DFT results

According to rev-vdW-DF2, CH3 adsorbed on Ir(111) precovered with 7.8 CH per nm² (1.03 nm² cell) has a shortest C–Ir bond length between adsorbate and surface of 2.13 Å and a C–H bond distance in the adsorbate of 1.10 Å. According to rev-vdW-DF2, the cyclo[C(CHCH2)CCHCHCH] ring adsorbed on Si-terminated IrSi(011) (b < a < c setting) has a shortest C–Ir bond length between adsorbate and surface of 2.19 Å, a shortest C–Si bond length between adsorbate and surface of 1.87 Å and a longest C–C bond in the adsorbed species of 1.52 Å. According to rev-vdW-DF2, cyclo[CH2CH2CH2CH2CH2CH2CHCH] adsorbed on Al/Ir-terminated IrAl(110) has a shortest C–Ir bond length between adsorbate and surface of 2.23 Å and a longest C–C bond in the adsorbed species of 1.54 Å.